DFT results

| compound | space group | system | method | specific surface energy [J m-2] |
|---|---|---|---|---|
| Mg2TiNbO5N | P1 | (211) surface | r2SCAN meta-GGA | 1.09 |
| Sc<sub>3</sub>Pt<sub>4</sub>In | No. 51 | (001)-oriented surface | r2SCAN meta-GGA | 1.19 |